{"compound": "gaseous SeF6⁺", "system": "doublet, in loosely held pieces, cation of: selenium hexafluoride", "method": "ωB97X-D3(BJ)", "smallest Se–F separation [Å]": 1.631}